r2SCAN+rVV10 gives yttrium bismuth telluride (Y₃Bi₂Te) [P-3m1, #164] a formation energy of -1.30 eV per atom.